| compound | space group | method | result | experiment |
|---|---|---|---|---|
| SrTa$_{2}$O$_{6}$ | P4/mmm, tetragonal | DFT-r2SCAN | density 7.35 g/cc; formation energy ΔE$_{cp}$ relative to the most competing phases 26 meV per atom; E$_{coh}$ 7.13 eV/atom | - |
| Na$_{2}$OsSbO$_{6}$ | R32, rhombohedral | r²SCAN+rVV10 | density 6.79 g/cc; formation energy ΔE$_{cp}$ relative to the most competing phases 52 meV per atom; E$_{coh}$ 4.68 eV/atom | - |
| Cs$_{4}$Mn$_{3}$V$_{4}$O$_{15}$ | R3, rhombohedral | r²SCAN+U | density 3.69 g/cc; formation energy ΔE$_{cp}$ relative to the most competing phases 54 meV per atom | - |
| TlAg3Se2 | P-3m1 | DFT-PBE | density 6.23 g/cc; formation energy ΔE$_{cp}$ relative to the most competing phases 8 meV per atom; E$_{coh}$ 2.64 eV/atom | - |
| Co$_{3}$AlS$_{8}$ | R$\bar{3}$, rhombohedral | DFT-r2SCAN | density 4.26 g/cc; E$_{coh}$ 3.97 eV/atom; electronic density of states at the Fermi level N(E$_{F}$) 0.33 per eV per atom | - |
| BaTa2O6 | P-31m | DFT-r2SCAN | density 7.02 g/cc; E$_{coh}$ 7.15 eV/atom | BaTa2O6 (hexagonal, P6/mmm): density = 7.65 g/cm³ (experimental density) |
| Ba$_{2}$Eu$_{2}$Sb$_{2}$O | I4/mmm, tetragonal | r²SCAN+rVV10 | density 6.31 g/cc; formation energy ΔE$_{cp}$ relative to the most competing phases -70 meV per atom; E$_{coh}$ 4.42 eV/atom; electronic density of states at the Fermi level N(E$_{F}$) 0.10 per eV per atom | - |
| Fe$_{4}$B | P2$_{1}$/c, monoclinic | DFT-r2SCAN | density 7.48 g/cc; formation energy ΔE$_{cp}$ relative to the most competing phases 48 meV per atom; E$_{coh}$ 5.07 eV/atom; electronic density of states at the Fermi level N(E$_{F}$) 0.49 per eV per atom | Fe4B (amorphous): density = 7.4 g/cm³ (298 K) |
| NaCaOs4P4 | P4/mmm | r²SCAN+rVV10 | density 9.94 g/cc; formation energy ΔE$_{cp}$ relative to the most competing phases 25 meV per atom; E$_{coh}$ 5.75 eV/atom; electronic density of states at the Fermi level N(E$_{F}$) 0.41 per eV per atom | - |
| LaZrSn | I4/mmm, tetragonal | DFT-r2SCAN | density 6.57 g/cc; formation energy ΔE$_{cp}$ relative to the most competing phases 12 meV per atom; E$_{coh}$ 4.97 eV/atom; electronic density of states at the Fermi level N(E$_{F}$) 0.46 per eV per atom | - |
| La$_{2}$Pt$_{3}$Bi | R$\bar{3}$m, rhombohedral | DFT-PBE | density 13.19 g/cc; formation energy ΔE$_{cp}$ relative to the most competing phases 235 meV per atom; E$_{coh}$ 5.42 eV/atom; electronic density of states at the Fermi level N(E$_{F}$) 0.65 per eV per atom | - |
| AgNiMn3O8 | R-3m | r²SCAN+U | density 4.80 g/cc; formation energy ΔE$_{cp}$ relative to the most competing phases 45 meV per atom; electronic density of states at the Fermi level N(E$_{F}$) 0.13 per eV per atom | - |
| IrO$_{2}$F$_{2}$ | Fdd2, orthorhombic | DFT-r2SCAN | density 7.37 g/cc; formation energy ΔE$_{cp}$ relative to the most competing phases 29 meV per atom; E$_{coh}$ 4.03 eV/atom; electronic density of states at the Fermi level N(E$_{F}$) 0.26 per eV per atom | - |
| NbI$_{5}$ | C2/m, monoclinic | optB86b-vdW | density 5.23 g/cc | NbI5 (monoclinic, P21/c): density = 5.32 g/cm³ (298 K) |
| BiCrO3 | C2 | r²SCAN+U | density 6.92 g/cc; formation energy ΔE$_{cp}$ relative to the most competing phases 255 meV per atom | BiCrO3 (perovskite, C2/c): density = 8.715 g/cm³ (from unit-cell volume) |
| Li$_{2}$EuTa$_{2}$O$_{7}$ | I4/mmm, tetragonal | DFT-r2SCAN | density 7.50 g/cc; formation energy ΔE$_{cp}$ relative to the most competing phases 7 meV per atom; E$_{coh}$ 6.47 eV/atom; electronic density of states at the Fermi level N(E$_{F}$) 0.22 per eV per atom | - |